compound  symmetry  functional  theoretical largest gap near EF [eV]  theoretical E_LUMO − E_HOMO [eV]
Na6Cl5I  Cmmm  HSE  5.850  5.850